Computed values

Within r²SCAN, TiIn2CaO6 (Pc) is found to have a ΔHf of -2.62 eV atom⁻¹.